Calculated properties

Within RPBE//rev-vdW-DF2, the reaction Ru(C2H5)Cp(CO)2* + O* → Ru(cyclo[CCHCHCHCH])(C2H5)(CO)2* + OH* on Ru(0001) precovered with 5.0 O per nm² (1.59 nm² cell) is found to have an activation barrier from reactants adsorbed at infinite separation of 1.06 eV. Within PBEsol on r2SCAN+rVV10 geometries, the 180° domain wall on (010) in polar orthorhombic (Pca21) Hf0.750Ce0.250O2 (with the tetragonal pattern kept and the polar layers in register, one random arrangement of 216 sites) (remark: not checked against measurements; the walls aren't all flat) is found to have a DW energy of 68 mJ/m². Within DFT-r2SCAN, an ordered alloy with Mg on 1 of 8 Ga sites in GaAs in F-43m (neutral Ga7MgAs8 cell of symmetry F-43m, in tension along [111], other stresses relaxed) is found to have a shortest interatomic distance d(Ga–As) at the highest stress for pairs that were neighbours before straining of 2.45 angstrom, a maximum Ga–As bond length at peak stress (bonds as defined in the unstrained crystal) of 2.90 angstrom, a shortest interatomic distance d(Mg–As) at the highest stress for pairs that were neighbours before straining of 2.62 angstrom and a maximum Mg–As bond length at peak stress (bonds as defined in the unstrained crystal) of 2.67 angstrom. the gas-phase reaction Ga(OEt)3 + H2O → Ga(OH)(OEt)2 + EtOH was studied in r2SCAN-D4//PBE0-D3(BJ) (remark: not checked against measurements), where its reaction enthalpy at 298 K equals 1.2 kJ mol⁻¹. Within HSE06 on r2SCAN geometries, an O atom (bonded to 2 In, 1 Ga and 1 Zn; 2.94 Å from the defect) at an O vacancy holding one H (charge -1; as H on metal; the missing O was bonded to 1 In, 1 Ga and 2 Zn; nearest metals In at 1.9 Å, Ga at 1.9 Å, Zn at 2.4 Å, Zn at 2.4 Å and Zn at 3.4 Å) in a-In–Ga–Zn–O with cation ratio In:Ga:Zn = 2:1:3 (remark: such values missed their lab check; a learned potential made the glass; it may ionize in a larger cell; metals trap two of the electrons, and in HSE06 such forms are almost never as stable as charge +1) is found to have a ¹⁷O quadrupole coupling constant (C_Q) of 2.69 MHz. Within RPBE//rev-vdW-DF2, the reaction SiH4* + I* → SiH3* + HI* on Si-terminated tetragonal MoSi2(112) (remark: not checked against measurements) is found to have a reaction energy with each species adsorbed separately of 0.73 eV. A surface O atom (bonded to H and Si, and to Hf of the adsorbate; 0.6 Å below the adsorbate-free surface's top heavy atom) beside the adsorbed product of the step O-H* + (O)2Hf(NEtMe)2* → (O)3Hf(NEtMe)* + HNEtMe (earlier: Hf(NEtMe)4 binds at O-H and loses NEtMe as HNEtMe, then the grafted group loses NEtMe as HNEtMe to another O-H) on non-crystalline SiO2 carrying 4.1 OH per nm² of surface (areal coverage of 0.69 per square nanometer) was studied in r2SCAN+rVV10 (remark: one small patch, and a learned potential made the glass; the surface is metastable, as it has a lower form; the product may have lower forms), where its O-H bond distance equals 0.97 angstrom, its O-Si bond distance equals 1.66 angstrom and its O–Hf(ads) bond length equals 2.33 angstrom. polar orthorhombic (Pca21) Hf0.5Zr0.5O2 with Ga on 6.25% of the cation sites and compensating vacancies on 1.56% of the O sites (clamped to the polar phase's (111) plane at +1% biaxial strain, in its own lowest orientation, one quasi-random Hf15Zr15Ga2O63 cell) was studied in r2SCAN+rVV10, where its unit-cell volume per cation site equals 33.67 Å³ and its mean in-plane stress (tensile positive) equals 2.8 GPa. Within ωB97X-D3(BJ), gaseous VOF2 (name: difluorooxovanadium) is found to have an energy of zero-point vibrations of 0.196 eV. Within HSE06 on r2SCAN geometries, a Ga atom (neighbours O at 1.84, 1.85, 1.87 and 1.93 Å; nearest metal Ga at 2.72 Å; 4.49 Å from the defect) at an O vacancy (charge +1; the missing O was bonded to 1 In and 2 Ga; nearest metals Ga at 2.2 Å, In at 2.3 Å, Ga at 2.9 Å, In at 2.9 Å and Zn at 3.6 Å) in amorphous InGaZnO4 (remark: a learned potential made the glass; this form is never the stable one in HSE06) is found to have a s-projected atomic spin population (PAW sphere) of 0.003 electrons, an α minus β p-electron population in the atom's PAW sphere of 0.004 electrons and a d contribution to the atomic spin moment inside the PAW sphere of 0.001 electrons. the reaction MoO2(acac)2(g) + 1/3 (CH3)2NNH2(g) → Mo(s) + 1/3 CH3NCH2(g) + 11/3 CH3CHO(g) + 1/3 HCN(g) + 7/3 CO(g) (acac: acetylacetonate) was studied in rev-vdW-DF2 (remark: this method missed its lab check, putting depositions too far uphill), where its E_elec(products) − E_elec(reactants) equals 6.47 eV, its reaction free energy at 200 °C with each gas at 1 bar equals 1.69 eV, its reaction free energy at 300 °C with each gas at 1 bar equals 0.79 eV and its reaction free energy at 400 °C with each gas at 1 bar equals -0.09 eV. Ge dangling bond back-bonded to two Ge and one O near the HfO2/Ge(001) interface (0.4 Å into the Ge from interface 2, the lower (001) face of Ge against HfO2, total charge 0, reaction: Ge• + H2 → Ge-H + H) was studied in RPBE (remark: one path at one site in one model; the released atom ends up bonded, not free; more than one step, with one saddle converged; not checked against measurements), where its energy of the transition state with respect to the neutral dangling bond plus free H2 equals 1.23 eV. An S atom (bonded to H and C) of gaseous ethanethiol (EtSH) (isolated molecular species) was studied in r2SCAN+rVV10, where its S-H bond distance equals 1.34 angstrom and its S-C bond distance equals 1.82 angstrom. N_{O}–H_{i} in cassiterite (O2Sn) (charge +1, spin 1/2, about Cs symmetry, nucleus: Sn with 5 O at 2.03 to 2.07 Å and 1 N at 2.13 Å, 2.13 Å from the atom with the most spin) was studied in DFT-HSE06 (remark: a lower, rearranged state exists; the isotropic part lacks core polarization), where its ¹¹⁹Sn isotropic hyperfine parameter equals 266 MHz and its anisotropic ¹¹⁹Sn hyperfine coupling constant b (A∥ = a + 2b) equals 8.66 MHz. The band of the Si-H stretch of SiH bonded to three Si (one mode per cell) at the reacting site after the step NH3(g) → NH2* + H* (at the two atoms of one dimer (bare Si and bare Si)) on clean Si(001)-2×1 (2.4 nm² cell) was studied in rev-vdW-DF2 (remark: the product may have lower forms), where its harmonic wavenumber equals 2078 cm-1. Randomly placed Al atoms on Ir sites in Ir in Fm-3m (5.8 per 100 lattice sites, atoms at rest, averaged over directions) was studied in r2SCAN + Kubo-Greenwood on PBEsol geometries (remark: not checked against measurements; spin-orbit coupling, which is left out, would probably raise it), where its residual resistivity ρ_0 equals 23.5 μΩ cm and its specific residual resistivity of the defects ρ_0/c equals 4.1 μΩ cm per % of sites.